Simulation summary

wurtzite-derived ZnSiN2, (100) surface plane, 13.1 Å film; DFT-r2SCAN; ionization energy 5.65 eV